According to PBE, Hf4CN3 [C2/m] (-1.5% biaxial strain in the (001) plane) has a longest center-to-vertex distance in the C coordination polyhedron of 2.260 Å and a lattice strain perpendicular to the (001) planes of 0.947 %.